CuRhZrSc (F4̄3m), biaxially strained by +0.75% in the (001) plane by r²SCAN (remark: without LO-TO splitting) => highest optical phonon frequency at Γ 236 1/cm